Computed values

Formula	Case	Method	Remark	⁶⁷Zn NMR quadrupolar coupling parameter C_Q [MHz]
low-density amorphous InGaZnO$_4$ (5.24 g/cm³)	Zn atom (bonded to 4 O at 1.92 to 2.11 Å), no defects, quench #4	r2SCAN with semicore states	such values missed their lab check; a learned potential made the glass	-18.6